Calculated properties

| formula | space group | system | theory | remark | V/N [Å³ per atom] |
|---|---|---|---|---|---|
| ordered ScHf0.5Zr1.5Al3 | Imm2 | Imm2 atomic arrangement with 67% mixed pairs | PBEsol | doubtful: it relaxed to a cell whose proportions differ from the given one's by over 8% | 18.7 |